Computed values

Within PBEsol, ordered Al0.25In0.25Ga0.5Sb (No. 6) ((1+1) SL) is found to have an avg. distance from In to its 4 NNs of 2.786 Å and an avg. distance from Al to its 4 NNs of 2.660 Å.